Q: What does DFT-r2SCAN give for the (100) face of RuCuAl4 (space group I422, no. 97) (film thickness 11.9 Å)?
A: The specific surface energy is 1.75 J m-2.